1. Si, Sb–S complex (Sb_{Si}–S_{Si}), charge 0, spin 1/2, about C3v symmetry, nucleus: Si with 4 Si at 2.35 to 2.36 Å, 3.86 Å from the atom with the most spin, mean of 3 alike: DD-PBE0 on HSE06 geometries (remark: the cell is far too small for this state) atomic spin population (Voronoi partitioning) 0.010 electrons